Calculated properties

Crystal; Space group; System; Functional; Remark; Result
Rh(CO)2 adsorbed on Si-terminated MnP-type RhSi(011) (axes b < a < c); -; -; rev-vdW-DF2; this method missed its lab check; formation energy (against Rh(s), CH4(g), H2O(g) and H2(g)) 2.24 eV
bare NiAl (110) substrate; -; C atom (bonded to 3 H and C) of intact adsorbed acetic acid, surface coverage 1.08 nm⁻²; r2SCAN ΔSCF on r2SCAN+rVV10 geometries; "not checked against measurements; at best metastable, as a reacted form is lower; the hole is probably overscreened in this small cell; a charge-transfer final state, so the main line may lie higher"; "core-level C 1s binding-energy shift (relative to C bonded to 3 H and C in gaseous AcOH, after adding the adsorbate-free surface's work function) -0.32 eV; final-state (screening) part of the C 1s shift (relative to C bonded to 3 H and C in gaseous AcOH, after adding the adsorbate-free surface's work function) -1.73 eV"
the reaction CH3OH* → CH3O* + H* on Al/Co-terminated CoAl(110); -; -; rev-vdW-DF2; -; "O-H distance in the transition state (breaking bond) 1.24 Å; magnitude of the transition state's imaginary frequency (rigid slab) 1129 cm-1; net Bader charge on the adsorbate in the transition state -0.43 e; zero-point correction to the forward barrier -0.22 eV"
clean Ru(0001); -; "reaction Ru(tmm)(CO)3 → Ru(tmm)(CO)2* + CO* (Ru(tmm)(CO)3 = tricarbonyl(trimethylenemethane)ruthenium) at a full inhibitor layer of ethanol (bound by EtOH → C2H5O* + ½ H2; 5.7 per nm²), 1.57 nm² periodic slab, gas held at 10 Pa"; transition-state theory on r2SCAN+rVV10; "not checked against measurements; from a constrained structure, not a true saddle; the inhibitors move aside, over an unknown barrier; the top may be a constrained point on the way into the layer; with estimated vibrations"; "log10 of the net rate per site in s⁻¹, ignoring competing reactions (150 °C) -20.2; log10 of the net rate per site in s⁻¹, ignoring competing reactions (250 °C) -16.5; log10 of the net rate per site in s⁻¹, ignoring competing reactions (350 °C) -14.0"
InGaZnO4 in a low-density amorphous state at 4.75 g/cm³; -; "Ga atom (bonded to 4 O; 2.85 Å from the defect) at interstitial H (charge -1; as a hydroxyl; nearest metals In at 2.7 Å, In at 2.8 Å, In at 2.8 Å, Ga at 2.8 Å and Ga at 2.9 Å)"; DFT (r2SCAN); "such values missed their lab check; a learned potential made the glass; it may ionize in a larger cell; metals trap two of the electrons, and in HSE06 such forms are almost never as stable as charge +1; includes a lasting rearrangement of the glass"; "quadrupole coupling C_Q of ⁷¹Ga -10.4 MHz; field-gradient asymmetry η 0.78"
(110) surface of molybdenum with a 2×1 superstructure of oxygen in threefold hollows at half-monolayer coverage; -; "surface Mo atom (bonded to 2 O and 10 Mo, and to C of the adsorbate; 1.1 Å below the adsorbate-free surface's top heavy atom) beside intact adsorbed (benzene)(1,3-cyclohexadiene)ruthenium, surface coverage 0.89 nm⁻²"; r2SCAN+rVV10; "partly dissociated, with a bond stretched by over 18%; at best metastable, as a reacted form is lower"; "shortest bond length Mo-O 2.05 Å; longest bond length Mo-O 2.11 Å; shortest bond length Mo-Mo 2.56 Å; longest bond length Mo-Mo 3.19 Å; bond length Mo-C (to the adsorbate) 2.57 Å"
Ga-Lu co-doped wurtzite AlN with 4.17% Ga and 4.17% Lu on the cation sites; -; stress-free, Al44Ga2Lu2N48 SQS supercell, one configuration, monodomain; DFT (LDA); not checked against measurements; "piezoelectric constant e33 1.66 C/m²; piezoelectric constant e31 -0.66 C/m²; piezoelectric constant e15 -0.36 C/m²; piezoelectric constant e31,f of a clamped film -1.22 C/m²"
SiH4 on CsCl-type RuSi(110) terminated by both Ru and Si; -; -; r2SCAN+rVV10//rev-vdW-DF2; "the same calculation in rev-vdW-DF2 missed its lab check; some starts fell apart, so it may be short-lived"; adsorption energy (negative if bound) -1.78 eV
product-side complex along the gas-phase abstraction path from PtF6 + CH3 to PtF5 + CH3F; -; spin doublet; PBE0-D3(BJ)//ωB97X-D3(BJ); "not checked against measurements; strong spin-orbit coupling is left out"; enthalpy at 298 K relative to the separated reactants -364.0 kJ/mol
substitutional Cl on one Si site 1.5 Å below the Si-terminated IrSi(011) surface; -; cell edges b₀ < a₀ < c₀; rev-vdW-DF2; "this method missed its lab check on pure metals; metastable, as the impurity lies over 1 eV lower away from the site; reference state: a whole plane shifted sideways, so it may depend on the slab's size"; segregation energy (from the like site 4.5 Å deep, negative if this site is favored) -0.14 eV
gaseous Ca(allyl); -; name: (allyl)calcium; binary-encounter-Bethe (BEB) theory on Hartree-Fock orbitals with an ωB97M-V threshold; not checked against measurements; "peak total electron-impact ionization cross section 12.7 Å²; electron energy at the peak of the ionization cross section 52 eV"
K–Mo pair (neutral atoms, isolated); -; head-on impact, CM-frame energies, lowest electronic state obtained; scalar-relativistic PBE0; not checked against measurements; "distance of closest approach (at 1000 eV) 0.564 Å; distance of closest approach (at 3000 eV) 0.3861 Å"
bare W(110); -; "reaction [C4H7O]* + Ru(tmm)(CO)3 → [C4H7O]Ru(tmm)(CO)2* + CO (Ru(tmm)(CO)3 = tricarbonyl(trimethylenemethane)ruthenium) at a full inhibitor layer of butanal (bound by butanal → C4H7O* + ½ H2; 4.0 per nm²), 1.48 nm² cell"; rev-vdW-DF2//r2SCAN+rVV10; "not checked against measurements; from a constrained structure, not a true saddle"; "transition-state energy (relative to the separated reactants) 2.96 eV; activation barrier (from the adsorbed state) 3.28 eV"
CH3C(CH3)N(ads) → CH3C(CH2)N(ads) + H(ads) on CoSi(100) with mixed Co/Si termination; -; -; r2SCAN+rVV10//rev-vdW-DF2; "not checked against measurements; the energy of spin polarization is rev-vdW-DF2's; the slab's lower magnetic state isn't used"; reaction energy (each species adsorbed separately) 0.53 eV
wurtzite Zn0.67Mg0.33O with In on 8.33% of the cation sites and compensating vacancies on 4.17% of the cation sites; -; stress-free, one quasi-random Zn26Mg16In4O48 cell, single domain; DFT-PBEsol; the same calculation in r2SCAN+rVV10 missed its lab check; "piezoelectric constant d33 56.1 pm/V; piezoelectric constant d31 -19.1 pm/V; piezoelectric constant d15 -8.5 pm/V; piezoelectric constant d33,f of a clamped film (along c) 22.52 pm/V"
LuMo6Se8; R-3; r2SCAN-optimized geometry; LAK; -; "ballistic conductance per area (across the (0001) plane) 0.228 ×10¹⁵ S/m²; ballistic conductance per area (across the (10-10) plane) 0.0903 ×10¹⁵ S/m²; ballistic conductance per area (across the (11-20) plane) 0.0916 ×10¹⁵ S/m²; ballistic conductance per area (across the (10-11) plane) 0.149 ×10¹⁵ S/m²"
the gas-phase reaction SrCp2 + NH3 → SrCp(NH2) + CpH; -; -; ωB97M-V; -; "magnitude of the transition state's imaginary frequency 554 cm-1; N-H distance in the transition state (breaking bond) 1.656 Å; Sr-C distance in the transition state (breaking bond) 3.017 Å; C-H distance in the transition state (forming bond) 1.234 Å; Sr-N distance in the transition state (forming bond) 2.442 Å"
nitrided SiO2 on the 4H-SiC{0001} faces; -; "Si atom (bonded to 1 N at 1.80 Å and 3 C at 1.91 to 1.95 Å; 1.3 Å into the 4H-SiC from the interface at the C face (000-1) of 4H-SiC) in a stack"; HSE06 ΔSCF; "atoms' shifts narrowly missed their lab check; one small model of the interface; the frozen core made Si's shifts 12% too large in test molecules"; core-level Si 2p binding-energy shift (relative to the mean line inside the 4H-SiC) 0.71 eV
amorphous Al2O3 with 7.2 OH per nm²; -; "reaction C6H6N* + H2O → aniline + OH* at a full inhibitor layer of aniline (bound by aniline + OH* → C6H6N* + H2O; 4.5 per nm²), 1.11 nm² cell"; rev-vdW-DF2//r2SCAN+rVV10; "r2SCAN+rVV10 missed its lab check on layers' densities and losses; one patch of a glass that a learned potential made; the slab has a lower form"; "reaction energy (from the separated reactants to the adsorbed products) -0.61 eV; reaction energy (from the separated reactants to the separated products) -0.22 eV; desorption energy of the gaseous product 0.39 eV"
the aqueous conversion of [InF(H2O)5]²⁺ (octahedral, singlet) to [InF(H2O)6]²⁺ (pentagonal bipyramidal, singlet); -; balanced by liquid water; LC-ωPBE-D3(BJ)/SMD//B3LYP-D4 with no outer waters; not checked against measurements; standard Gibbs energy change at 25 °C 28.0 kJ/mol
Ga2O3 with an amorphous structure; -; "Ga atom (bonded to 4 O; 3.78 Å from the defect) at an O vacancy (charge 0; the missing O was bonded to 3 Ga; nearest metals Ga at 1.6 Å, Ga at 1.6 Å, Ga at 3.0 Å, Ga at 3.1 Å and Ga at 3.8 Å)"; DFT (r2SCAN); "not checked against measurements; a learned potential made the glass; with the core hole its sign may differ"; "initial-state Ga 1s binding-energy shift (relative to its element's mean in the defect-free film) -0.08 eV; initial-state Ga 1s binding-energy shift (relative to the same atom without the defect) -0.27 eV"
tantalum metal; Im-3m; under [100] uniaxial compressive stress; DFT (r2SCAN); "not checked against measurements; the functionals may not fail in the same way"; "ideal compressive strength (first peak of the true stress) 7.40 GPa; engineering compressive strain at the peak stress 5.5 %; ratio of the ideal strength to the Young's modulus 0.053"
t-phase HfO2 (P42/nmc) with 6.25% Ca (cation-site basis) and 3.12% compensating O vacancies (O-site basis); -; epitaxially strained to the (111) plane of the polar phase at -2% biaxial strain, in its own lowest-energy orientation, single Hf30Ca2O62 SQS; DFT (LDA); "the same calculation in r2SCAN+rVV10 missed its lab check; the tetragonal cell is distorted, and is tetragonal only on average"; "mean static permittivity (at fixed strain) 22.3; static permittivity normal to the film (at fixed strain, with its fourfold axis at about 55° to the film's normal) 24.2; lowest principal static permittivity (at fixed strain) 20.3; middle principal static permittivity (at fixed strain) 22.3; highest principal static permittivity (at fixed strain) 24.4"
bare C54-TiSi2(001); -; Si atom (bonded to 3 H and N, and to Si and Ti of the surface) of intact adsorbed trisilylamine, coverage 0.64 per nm²; r2SCAN ΔSCF on r2SCAN+rVV10 geometries; "its lab check passed, but had no case like this; the thin slab distorts; the surface is metastable, as it has a lower form; at best metastable, as a reacted form is lower; a bond of the surface opens"; "core-level Si 2p3/2 binding energy (from the Fermi level, calibrated to one measured line) 100.60 eV; core-level Si 2p3/2 binding-energy shift (relative to the substrate's own line) 1.62 eV; initial-state part of the Si 2p3/2 shift (relative to the substrate's own line) 1.02 eV; final-state (screening) part of the Si 2p3/2 shift (relative to the substrate's own line) 0.60 eV"